Simulation summary

| Compound | Case | Method | Remark | Result |
|---|---|---|---|---|
| bare Cu(111) | C atom (in C8H13Pt; bonded to 3 H and C) of the adsorbed product of the step Pt(MeCp)Me3 → Pt(MeCp)Me2* + Me*, coverage 1.14 per nm² | r2SCAN ΔSCF on r2SCAN+rVV10 geometries | not checked against measurements; the product may have lower forms; the hole is probably overscreened in this small cell; a charge-transfer final state, so the main line may lie higher | core-level C 1s binding-energy shift (relative to C bonded to 3 H and C in gaseous Pt(MeCp)Me3, after adding the adsorbate-free surface's work function) -0.36 eV; final-state (screening) part of the C 1s shift (relative to C bonded to 3 H and C in gaseous Pt(MeCp)Me3, after adding the adsorbate-free surface's work function) -1.58 eV |
| bare (110)-oriented tungsten surface | C atom (bonded to O and Ru, and to 2 W of the surface) of intact adsorbed RuCpEt(CO)2, coverage 0.88 per nm² | r2SCAN ΔSCF on r2SCAN+rVV10 geometries | not checked against measurements | core-level C 1s binding-energy shift (relative to C bonded to O and Ru in gaseous RuCpEt(CO)2, after adding the adsorbate-free surface's work function) -3.10 eV; initial-state part of the C 1s shift (relative to C bonded to O and Ru in gaseous RuCpEt(CO)2, after adding the adsorbate-free surface's work function) 0.30 eV; final-state (screening) part of the C 1s shift (relative to C bonded to O and Ru in gaseous RuCpEt(CO)2, after adding the adsorbate-free surface's work function) -3.40 eV |
| hydroxylated wurtzite ZnO(0001) with a bridging OH density of 5.6 × 10¹⁴ cm⁻² | C atom (in C9H21O3Ti; bonded to 3 H and C; one of 6 alike) of the adsorbed product of the step O-H* + Ti(OiPr)4 → O-Ti(OiPr)3* + iPrOH, coverage 0.92 per nm² | r2SCAN ΔSCF on r2SCAN+rVV10 geometries | not checked against measurements; the slab has an unscreened polarization field; the product may have lower forms | core-level C 1s binding-energy shift (relative to C bonded to 3 H and C in gaseous Ti(OiPr)4) -2.35 eV; initial-state part of the C 1s shift (relative to C bonded to 3 H and C in gaseous Ti(OiPr)4) -1.42 eV; final-state (screening) part of the C 1s shift (relative to C bonded to 3 H and C in gaseous Ti(OiPr)4) -0.93 eV |
| bare (0001)-oriented ruthenium surface | C atom (in C3H9Si; bonded to 3 H and Si, and to Ru of the surface; one of 2 alike) of the adsorbed product of the step SiMe3(NMe2) → SiMe3* + NMe2*, coverage 0.99 per nm² | PBEsol ΔSCF on r2SCAN+rVV10 geometries | not checked against measurements; the product may have lower forms | core-level C 1s binding-energy shift (relative to C bonded to 3 H and Si in gaseous SiMe3(NMe2), after adding the adsorbate-free surface's work function) -0.75 eV |
| bare (110)-oriented molybdenum surface | C atom (bonded to O and 3 C; C-O 1.42 Å, C-C 1.53 Å) of intact adsorbed Hf(OtBu)4, coverage 0.65 per nm² | PBEsol ΔSCF on r2SCAN+rVV10 geometries | not checked against measurements; the hole is probably overscreened in this small cell; a charge-transfer final state, so the main line may lie higher | core-level C 1s binding-energy shift (relative to C bonded to O and 3 C in gaseous Hf(OtBu)4, after adding the adsorbate-free surface's work function) -0.19 eV |
| hydroxylated monoclinic ZrO2(-111), with 4.5 bridging OH per nm² | C atom (bonded to 3 H and N; one of 8 alike) of intact adsorbed Hf(NMe2)4, coverage 0.75 per nm² | r2SCAN ΔSCF on r2SCAN+rVV10 geometries | not checked against measurements; a bond of the surface opens | C 1s binding-energy shift relative to gas-phase Hf(NMe2)4 (C bonded to 3 H and N), averaged over 8 atoms of this kind -1.07 eV; initial-state part of the C 1s shift relative to C bonded to 3 H and N in gaseous Hf(NMe2)4, a mean over 8 such atoms 0.18 eV; final-state effect on the carbon 1s binding-energy shift relative to carbon bonded to 3 H and N in gas-phase Hf(NMe2)4, averaged over 8 such sites -1.25 eV |
| bare (111)-oriented rhodium surface | C atom (bonded to 3 H and N; one of 6 alike) of intact adsorbed Al(NMe2)3, coverage 1.01 per nm² | PBEsol ΔSCF on r2SCAN+rVV10 geometries | not checked against measurements | core-level C 1s binding-energy shift (relative to C bonded to 3 H and N in gaseous Al(NMe2)3, after adding the adsorbate-free surface's work function) -0.49 eV |
| hydroxylated monoclinic HfO2(-111), with 2.3 terminal OH and 2.3 bridging OH per nm² | C atom (in C6H15O3Ti; bonded to 3 H and C; one of 4 alike) of the adsorbed product of the step O-Ti(OiPr)3* + H2O → O-Ti(OH)(OiPr)2* + iPrOH (earlier: Ti(OiPr)4 binds at O-H and loses OiPr as iPrOH), coverage 0.76 per nm² | r2SCAN ΔSCF on r2SCAN+rVV10 geometries | not checked against measurements; the product may have lower forms | core-level C 1s binding-energy shift (relative to C bonded to 3 H and C in gaseous Ti(OiPr)4) -0.38 eV; initial-state part of the C 1s shift (relative to C bonded to 3 H and C in gaseous Ti(OiPr)4) 0.49 eV; final-state (screening) part of the C 1s shift (relative to C bonded to 3 H and C in gaseous Ti(OiPr)4) -0.87 eV |
| clean α-Al2O3(1-102) slab | C atom (bonded to 2 C and N) of intact adsorbed aniline, coverage 0.82 per nm² | r2SCAN ΔSCF on r2SCAN+rVV10 geometries | not checked against measurements | C 1s CLS (ref. C bonded to N and 2 C in gaseous aniline) 0.20 eV; initial-state part of the C 1s shift (relative to C bonded to N and 2 C in gaseous aniline) 1.30 eV; final-state (screening) part of the C 1s shift (relative to C bonded to N and 2 C in gaseous aniline) -1.10 eV |
| α-cristobalite SiO2(101) with 4.9 single silanols per nm² | C atom (in a molecule with no bond to the surface; bonded to 3 H and C; one of 3 alike) of intact adsorbed PEt3, coverage 0.61 per nm² | HSE06 ΔSCF on r2SCAN+rVV10 geometries | not checked against measurements | core-level C 1s binding-energy shift (relative to C bonded to 3 H and C in gaseous PEt3) -0.18 eV |
| adsorbate-free cubic-phase TaN(100) with structural distortion | C atom (bonded to O and Co; one of 2 alike) of intact adsorbed dicobalt hexacarbonyl tert-butylacetylene, coverage 0.65 per nm² | RPBE ΔSCF on r2SCAN+rVV10 geometries | not checked against measurements; the thin slab distorts; the surface is metastable, as it has a lower form; a lower magnetic state wasn't used; partly dissociated, with a bond stretched by over 18%; the slab is probably too thin, so it may be 0.4 eV off | core-level C 1s binding-energy shift (relative to C bonded to O and Co in gaseous CCTBA, a mean over 6 such atoms, after adding the adsorbate-free surface's work function) -3.76 eV |
| unpassivated germanium (100) in the p(2×2) tilted-dimer structure | C atom (in CH3; bonded to 3 H, and to Ge of the surface; one of 2 alike) of the adsorbed product of the step AlMe2* → AlMe* + Me* (earlier: AlMe3 monomer dissociates at its bond to Me), coverage 0.78 per nm² | HSE06 ΔSCF on r2SCAN+rVV10 geometries | not checked against measurements; the product may have lower forms | C 1s binding energy shift relative to C bonded to 3 H and Al in gas-phase trimethylaluminum -0.89 eV |
| clean (0001) surface of β-Si3N4 | C atom (bonded to 3 H and C; one of 4 alike) of intact adsorbed Hf(NEtMe)4, coverage 0.67 per nm² | HSE06 ΔSCF on r2SCAN+rVV10 geometries | not checked against measurements; the surface is metastable, as it has a lower form; partly dissociated, with a bond stretched by over 18% | carbon 1s core-electron binding energy shift (ΔCEBE) from the C site with 3 H and one C as bonded neighbours in an isolated TEMAH molecule 0.33 eV |
| bare (111)-oriented palladium surface | C atom (in C2H5; bonded to 2 H and C, and to Pd of the surface; one of 2 alike) of reacted AlEt3 (split into C2H5Al (on Pd) and 2 × C2H5 (on Pd)), coverage 0.95 per nm² | RPBE ΔSCF on r2SCAN+rVV10 geometries | not checked against measurements; other products may be lower | core-level C 1s binding-energy shift (relative to C bonded to 2 H, C and Al in gaseous AlEt3, after adding the adsorbate-free surface's work function) -1.02 eV |
| bare, unpassivated (100) TiN | C atom (in CH3In; bonded to 3 H and In) of the adsorbed product of the step InMe2* → InMe* + Me* (earlier: InMe3 dissociates at its bond to Me), coverage 0.86 per nm² | r2SCAN ΔSCF on r2SCAN+rVV10 geometries | not checked against measurements; the program warned about the relaxation's electronic state; the product may have lower forms | work-function-corrected C 1s BE shift (adsorbate-free surface Φ added) relative to C coordinated to 3 H and one In in trimethylindium (TMI) vapor -2.68 eV; initial-state part of the C 1s shift (relative to C bonded to 3 H and In in gaseous InMe3, after adding the adsorbate-free surface's work function) -0.39 eV; final-state (screening) part of the C 1s shift (relative to C bonded to 3 H and In in gaseous InMe3, after adding the adsorbate-free surface's work function) -2.29 eV |
| hexagonal La2O3(0001) hydroxylated to 10.0 OH groups/nm² | C atom (in C6H19N3OTa; bonded to 3 H and N; one of 6 alike) of the adsorbed product of the step O-Ta(NMe2)4* + H2O → O-Ta(NMe2)3(OH)* + HNMe2 (earlier: Ta(NMe2)5 binds at O-H and loses NMe2 as HNMe2), coverage 0.83 per nm² | PBEsol ΔSCF on r2SCAN+rVV10 geometries | not checked against measurements; one of several forms of this termination; the surface is metastable, as it has a lower form; the product may have lower forms; a little less sure, as it converged slowly | C 1s CLS relative to the C bound to 3 H and N in gas-phase PDMAT -1.48 eV |
| bare Ir(111) | C atom (bonded to 3 H and B, and to Ir of the surface; one of 3 alike) of intact adsorbed BMe3, coverage 0.98 per nm² | PBEsol ΔSCF on r2SCAN+rVV10 geometries | not checked against measurements; at best metastable, as a reacted form is lower | core-level C 1s binding-energy shift (relative to C bonded to 3 H and B in gaseous BMe3, after adding the adsorbate-free surface's work function) -0.62 eV |
| bare, unpassivated (10-10) AlN | C atom (bonded to 3 H and C; one of 4 alike) of intact adsorbed Hf(NEtMe)4, coverage 0.59 per nm² | PBEsol ΔSCF on r2SCAN+rVV10 geometries | not checked against measurements; partly dissociated, with a bond stretched by over 18%; at best metastable, as a reacted form is lower | carbon 1s core-electron binding energy shift (ΔCEBE) from the C site with 3 H and one C as bonded neighbours in an isolated TEMAH molecule -0.25 eV |
| hydroxylated anatase TiO2(001), with 4.7 terminal OH per nm² | C atom (in CH3O3S; bonded to 3 H and S) of reacted MeSO3H (split into CH3O3S (on Ti) and H (on O)), coverage 0.78 per nm² | PBEsol ΔSCF on r2SCAN+rVV10 geometries | not checked against measurements; the real surface's full reconstruction is left out; other products may be lower | ΔBE(C 1s) vs. C bonded to 3 H and S in CH3SO3H(g) -0.58 eV |
| hydroxylated β-Ga2O3(010), with 5.8 terminal OH and 5.8 bridging OH per nm² | C atom (in C2H6GaO3; bonded to 3 H and Ga) of the adsorbed product of the step O-GaMe2* + O3 → O-GaMe(OOOMe)* (earlier: GaMe3 binds at O-H and loses Me as CH4), coverage 0.73 per nm² | PBEsol ΔSCF on r2SCAN+rVV10 geometries | not checked against measurements; the product may have lower forms | C 1s XPS chemical shift vs. gas-phase Ga(CH3)3 (C bonded to 3 H and Ga) -0.17 eV |
| bare, unpassivated (111) Cu2O | C atom (bonded to H, 2 C and Ru, and to Cu of the surface; one of 2 alike) of intact adsorbed Ru(EtCp)2, coverage 0.81 per nm² | PBEsol ΔSCF on r2SCAN+rVV10 geometries | not checked against measurements; another termination may be more stable; the surface is metastable, as it has a lower form | core-level C 1s binding-energy shift (relative to C bonded to H, 2 C and Ru in gaseous Ru(EtCp)2, a mean over 2 such atoms) 0.29 eV |
| (100)-oriented Si0.5Ge0.5 in the 2×1 dimer reconstruction with one chemisorbed Cl at every dimer atom | C atom (in CH3In; bonded to 3 H and In) of reacted InMe3 (split into CH3ClIn (with Cl from the slab, on Si) and C2H6 (with no bond to the surface)), coverage 0.82 per nm² | r2SCAN ΔSCF on r2SCAN+rVV10 geometries | not checked against measurements; one random arrangement of the alloy; other products may be lower | EB(C 1s) − EB(C 1s, C bonded to 3 H and In in gas-phase InMe3) -0.57 eV; initial-state part of the C 1s shift relative to C bonded to 3 H and In in gaseous InMe3 1.18 eV; relaxation contribution to the C 1s BE shift relative to C bonded to 3 H and In in the free InMe3 molecule -1.75 eV |
| unpassivated silicon (100) in the p(2×2) tilted-dimer structure | C atom (in C9H24HfN3; bonded to 3 H and N; one of 3 alike) of the adsorbed product of the step Hf(NEtMe)4 → Hf(NEtMe)3* + NEtMe*, coverage 0.85 per nm² | r2SCAN ΔSCF on r2SCAN+rVV10 geometries | not checked against measurements; the product may have lower forms | core-level shift of C 1s, referenced to C bonded to 3 H and N in isolated Hf(NEtMe)4, mean of 4 such atoms 0.19 eV; initial-state part of the C 1s shift relative to C bonded to 3 H and N in gaseous Hf(NEtMe)4, a mean over 4 such atoms 1.71 eV; C 1s CLS final-state contribution (ref. C bonded to 3 H and N, gaseous Hf(NEtMe)4, mean over 4 such atoms) -1.52 eV |
| gaseous 3-hexyne | C atom (bonded to 3 H and C; one of 2 alike), isolated molecule | all-electron r2SCAN ΔSCF on r2SCAN+rVV10 geometries | - | XPS chemical shift of C 1s vs. C bonded to 4 H in CH4(g) -0.26 eV |
| NH2/H-terminated GaN(10-10) (one NH2 on each top-layer Ga, one H on each top-layer N) | C atom (in C6H18HfN3; bonded to 3 H and N; one of 6 alike) of the adsorbed product of the step N-H* + Hf(NMe2)4 → N-Hf(NMe2)3* + HNMe2, coverage 1.01 per nm² | r2SCAN ΔSCF on r2SCAN+rVV10 geometries | not checked against measurements; the product may have lower forms | C 1s binding-energy shift relative to gas-phase Hf(NMe2)4 (C bonded to 3 H and N), averaged over 8 atoms of this kind -1.53 eV; initial-state part of the C 1s shift relative to C bonded to 3 H and N in gaseous Hf(NMe2)4, a mean over 8 such atoms -0.51 eV; final-state effect on the carbon 1s binding-energy shift relative to carbon bonded to 3 H and N in gas-phase Hf(NMe2)4, averaged over 8 such sites -1.02 eV |
| bare Al(111) | C atom (in C6H5CoO; bonded to O and Co) of the adsorbed product of the step CoCp(CO)2 → Co(C5H5)(CO)* + CO*, coverage 0.91 per nm² | PBEsol ΔSCF on r2SCAN+rVV10 geometries | not checked against measurements; the product may have lower forms | C 1s binding energy shift vs. C bound to O and Co in gaseous CpCo(CO)2 (adsorbate-free surface's work function added) -2.34 eV |
| bare (0001)-oriented cobalt surface | C atom (bonded to 2 H, C and I) of intact adsorbed EtI, coverage 1.19 per nm² | PBEsol ΔSCF on r2SCAN+rVV10 geometries | not checked against measurements; at best metastable, as a reacted form is lower | core-level C 1s binding-energy shift (relative to C bonded to 2 H, C and I in gaseous EtI, after adding the adsorbate-free surface's work function) -2.38 eV |